{"formula": "In₂CS", "sg": "R3m", "case": "+2% biaxial strain in the (0001) plane, other dimensions held", "xc": "PET-OMat-S (machine-learned potential)", "energy relative to the unstrained cell [meV/atom]": 8.573, "mean in-plane stress, positive in tension [GPa]": 3.036}
{"formula": "Na₃VO₄ (trisodium vanadate)", "sg": "I4̄2m", "case": "+1.6% biaxial strain in the (001) plane", "xc": "PBEsol", "energy relative to the unstrained cell [meV/atom]": 1.032, "mean in-plane stress, positive in tension [GPa]": 0.762}